Calculations on the Mo_{Hf} defect (4-fold site) in Ti6Hf2C5 (space group #8) (substituted fraction x = 1/4) with hybrid DFT (HSE06) yield a substitution energy E_sub of 0.64 eV.
With HSE03, we obtain for a (010) film of Sc3Sb2Te (t_film ≈ 12 Å, surface ∥ parent {110}_cubic, outermost Sb → As) a computed bandgap of 0.00 eV.